the (210) cobalt monoboride surface (Pnma, no. 62) was studied in PET-MAD, where its MLIP molecular adsorption energy of H$_{2}$ (MLIP-relaxed structures) equals -0.59 eV.